Simulation summary

PBEsol gives the (100) surface of ScGa (space group Cmcm) (7.9 Å film) a density of states within about 0.2 eV of the Fermi level of 1.109 states/eV per atom.
LDA gives CaGa₂Ni₂ (space group I4/mmm) a density of states within about 0.2 eV of the Fermi level of 0.615 states/eV per atom.